{"formula": "Ga2O3 in the amorphous phase", "case": "O atom (neighbours Ga at 1.84 Å (which has 4 O), Ga at 1.89 Å (6 O), Ga at 1.90 Å (5 O)), defect-free, melt-quenched sample 4, broadened by 1 eV, energy scale aligned to the experimental peak of ZnO", "xc": "LAK with a full core hole on r2SCAN geometries", "remark": "not checked against measurements; a learned potential made the glass", "O K-edge absorption cross section at the 1st of 4 peaks [Mb]": 1.18, "O K-edge absorption cross section at the 2nd of 4 peaks [Mb]": 0.79, "O K-edge XANES peak cross-section (peak 3 of 4) [Mb]": 0.70, "O K-edge XAS intensity at the top of peak 4 of 4 (as a cross section) [Mb]": 0.59}
{"formula": "low-density amorphous InGaZnO4 (4.75 g/cm³)", "case": "O atom (neighbours Ga at 1.84 Å (which has 4 O), In at 2.08 Å (5 O), In at 2.13 Å (5 O)), defect-free, melt-quenched sample 4, broadened by 1 eV, energy scale aligned to the experimental peak of ZnO", "xc": "r2SCAN with half a core hole", "remark": "not checked against measurements; a learned potential made the glass", "O K-edge absorption cross section at the 1st of 3 peaks [Mb]": 0.87, "O K-edge absorption cross section at the 2nd of 3 peaks [Mb]": 0.98, "O K-edge XANES peak cross-section (peak 3 of 3) [Mb]": 0.47}
{"formula": "a-In-Zn-O (cation ratio In:Zn = 1:1)", "case": "O atom (neighbours Zn at 1.88 Å (which has 4 O), Zn at 2.02 Å (4 O), In at 2.06 Å (5 O), Zn at 2.25 Å (5 O)), defect-free, melt-quenched sample 4, broadened by 1 eV, energy scale aligned to the experimental peak of ZnO", "xc": "r2SCAN with a full core hole", "remark": "not checked against measurements; a learned potential made the glass", "O K-edge absorption cross section at the 1st of 4 peaks [Mb]": 0.92, "O K-edge absorption cross section at the 2nd of 4 peaks [Mb]": 0.85, "O K-edge XANES peak cross-section (peak 3 of 4) [Mb]": 0.87, "O K-edge XAS intensity at the top of peak 4 of 4 (as a cross section) [Mb]": 0.43}
{"formula": "amorphous 1:3:2 indium-gallium-zinc oxide", "case": "O atom (neighbours Ga at 1.83 Å (which has 4 O), Ga at 1.87 Å (5 O), Ga at 1.96 Å (5 O)), defect-free, melt-quenched sample 1, broadened by 1 eV, energy scale aligned to the experimental peak of ZnO", "xc": "r2SCAN with a full core hole", "remark": "not checked against measurements; a learned potential made the glass", "O K-edge absorption cross section at the 1st of 2 peaks [Mb]": 1.20, "O K-edge absorption cross section at the 2nd of 2 peaks [Mb]": 0.89}
{"formula": "amorphous 2:2:1 indium-gallium-zinc oxide", "case": "O atom (neighbours Ga at 1.85 Å (which has 4 O), Ga at 1.87 Å (5 O), Ga at 2.07 Å (5 O)), defect-free, melt-quenched sample 3, broadened by 1 eV, energy scale aligned to the experimental peak of ZnO", "xc": "r2SCAN with a full core hole", "remark": "not checked against measurements; a learned potential made the glass", "O K-edge absorption cross section at the 1st of 4 peaks [Mb]": 1.34, "O K-edge absorption cross section at the 2nd of 4 peaks [Mb]": 0.70, "O K-edge XANES peak cross-section (peak 3 of 4) [Mb]": 0.61, "O K-edge XAS intensity at the top of peak 4 of 4 (as a cross section) [Mb]": 0.36}
{"formula": "amorphous 2:1:2 indium-gallium-zinc oxide", "case": "O atom (neighbours Ga at 1.86 Å (which has 4 O), Ga at 2.04 Å (5 O), Zn at 2.12 Å (4 O), In at 2.24 Å (6 O)), defect-free, melt-quenched sample 2, broadened by 1 eV, energy scale aligned to the experimental peak of ZnO", "xc": "LAK with a full core hole on r2SCAN geometries", "remark": "not checked against measurements; a learned potential made the glass", "O K-edge absorption cross section at the 1st of 2 peaks [Mb]": 1.35, "O K-edge absorption cross section at the 2nd of 2 peaks [Mb]": 0.49}
{"formula": "amorphous In-Ga-Zn oxide (In:Ga:Zn = 4:1:1)", "case": "O atom (neighbours Ga at 2.05 Å (which has 5 O), In at 2.11 Å (5 O), In at 2.24 Å (6 O), In at 2.29 Å (6 O)), defect-free, quenched sample 1, 1 eV broadening, energy scale calibrated to ZnO's measured peak", "xc": "r2SCAN with a full core hole", "remark": "not checked against measurements; a learned potential made the glass", "O K-edge absorption cross section at the 1st of 2 peaks [Mb]": 1.16, "O K-edge absorption cross section at the 2nd of 2 peaks [Mb]": 0.77}
{"formula": "a-In-Zn-O (cation ratio In:Zn = 1:3)", "case": "O atom (neighbours Zn at 1.93 Å (which has 4 O), Zn at 1.96 Å (4 O), Zn at 2.00 Å (4 O), In at 2.26 Å (6 O)), defect-free, melt-quenched sample 3, broadened by 1 eV, energy scale aligned to the experimental peak of ZnO", "xc": "r2SCAN with half a core hole", "remark": "not checked against measurements; a learned potential made the glass", "O K-edge absorption cross section at the 1st of 3 peaks [Mb]": 1.14, "O K-edge absorption cross section at the 2nd of 3 peaks [Mb]": 0.97, "O K-edge XANES peak cross-section (peak 3 of 3) [Mb]": 0.80}
{"formula": "amorphous In-Ga-Zn oxide (In:Ga:Zn = 3:1:1)", "case": "O atom (neighbours Ga at 1.87 Å (which has 5 O), In at 2.13 Å (5 O), In at 2.16 Å (6 O), In at 2.51 Å (6 O)), defect-free, quenched sample 2, 1 eV broadening, energy scale calibrated to ZnO's measured peak", "xc": "LAK with a full core hole on r2SCAN geometries", "remark": "not checked against measurements; a learned potential made the glass", "O K-edge absorption cross section at the 1st of 3 peaks [Mb]": 1.06, "O K-edge absorption cross section at the 2nd of 3 peaks [Mb]": 0.68, "O K-edge XANES peak cross-section (peak 3 of 3) [Mb]": 0.36}
{"formula": "amorphous In-Ga-Zn oxide (In:Ga:Zn = 3:1:2)", "case": "O atom (of a hydroxyl; neighbours In at 2.21 Å (which has 6 O), In at 2.21 Å (5 O), In at 2.21 Å (6 O); H at 0.999 Å; 1.0 Å from the defect) at interstitial H (charge +1; as a hydroxyl; nearest metals Ga at 2.4 Å, In at 2.6 Å, In at 2.6 Å, Zn at 2.7 Å and In at 2.8 Å), 1 eV broadening, energy scale calibrated to ZnO's measured peak", "xc": "r2SCAN with a full core hole", "remark": "not checked against measurements; a learned potential made the glass", "O K-edge absorption cross section at the 1st of 2 peaks [Mb]": 0.69, "O K-edge absorption cross section at the 2nd of 2 peaks [Mb]": 1.66}
{"formula": "amorphous 1:3:6 indium-gallium-zinc oxide", "case": "O atom (neighbours Zn at 1.88 Å (which has 4 O), Zn at 2.00 Å (5 O), Zn at 2.05 Å (4 O), In at 2.16 Å (6 O)), 1 eV broadening applied, energies calibrated with the experimental ZnO peak, for defect-free quenched realization 4 after reorganising to a lower-energy structure", "xc": "LAK with a full core hole on r2SCAN geometries", "remark": "not checked against measurements; a learned potential made the glass", "O K-edge absorption cross section at the 1st of 4 peaks [Mb]": 0.98, "O K-edge absorption cross section at the 2nd of 4 peaks [Mb]": 0.87, "O K-edge XANES peak cross-section (peak 3 of 4) [Mb]": 0.50, "O K-edge XAS intensity at the top of peak 4 of 4 (as a cross section) [Mb]": 0.42}
{"formula": "amorphous In-Ga oxide (In:Ga = 1:1)", "case": "O atom (neighbours Ga at 1.85 Å (which has 5 O), In at 2.02 Å (6 O), In at 2.22 Å (6 O)), defect-free, quenched sample 2, 1 eV broadening, energy scale calibrated to ZnO's measured peak", "xc": "r2SCAN with half a core hole", "remark": "not checked against measurements; a learned potential made the glass", "O K-edge absorption cross section at the 1st of 5 peaks [Mb]": 0.75, "O K-edge absorption cross section at the 2nd of 5 peaks [Mb]": 1.04, "O K-edge XANES peak cross-section (peak 3 of 5) [Mb]": 0.71, "O K-edge XAS intensity at the top of peak 4 of 5 (as a cross section) [Mb]": 0.94, "O K-edge XAS intensity at the top of peak 5 of 5 (as a cross section) [Mb]": 0.48}